Simulation summary

Compound	Functional	Atomic volume [A^3/atom]
post-perovskite NaIrO3	GGA-PBEsol	11.2